At the r²SCAN+rVV10 shifted to the HSE06 gap level, C₃₂H₃₄N₄O₂ (No. 2) shows a refractive index n for 589 nm light polarised at 46° to the c axis of 1.52, a 589 nm refractive index along an indicatrix axis inclined at 20° to b of 1.73 and a n(589 nm) at 40° from the a axis of 3.03.